LAK on r2SCAN geometries run on amorphous InGaZnO4 of low density (4.75 g/cm³), O atom (bonded to 1 In, 1 Ga and 1 Zn; 2.82 Å from the defect) at an O vacancy holding one H (charge +1; as H on metal; the missing O was bonded to 2 In, 1 Ga and 1 Zn; nearest metals Ga at 2.0 Å, In at 2.0 Å, In at 2.5 Å, Zn at 2.8 Å and Zn at 3.5 Å) (remark: such values missed their lab check; a learned potential made the glass) finished: nuclear quadrupole coupling constant C_Q of ¹⁷O = 5.09 MHz